Crystal & System & Functional & Remark & (0/-1) charge transition level above the Ge VBM [eV] & E$_C$ − E$_t$ (0/-1, Ge) [eV] & ε(0/-1) − E$_{VBM}$, a-GeO$_2$ [eV] & Trap depth below the conduction band of amorphous GeO$_2$, 0/-1 transition [eV] & (0/-2) charge transition level above the Ge VBM [eV] & E$_C$ − E$_t$ (0/-2, Ge) [eV] \\
\hline
oxygen vacancy near the interface of germanium (001) with GeO$_2$ & 0.1 Å into the amorphous GeO2 from interface 2, at a site bonded to 2 Ge & HSE06 & one site in one model; one charge is only metastable; this method missed its lab check & 1.91 & -1.24 & 5.08 & 0.11 & 1.27 & -0.61 \\